Computed values

Task: estimate the HSE06 result for an O vacancy with added N near the interface of amorphous Al2O3 on amorphous InGaZnO4 (1.6 Å into the amorphous InGaZnO4 from interface 2) (remark: one site in one model).
Answer: net spin magnetic moment in charge state +3 0.00 μ_B and nearest-neighbor distance of the N atom, to O, charge state +3 1.399 Å